Task: estimate the PET-OMat-S (machine-learned potential) result for SiC (silicon carbide) (P6_3/mmc).
Answer: energy relative to the P3m1 phase 787.2 meV/atom